We ran DFT-LDA on ScTaN₂ in R3m and found that its mean density of states in a window of roughly ±0.2 eV centred on EF is 0.064 states/eV per atom.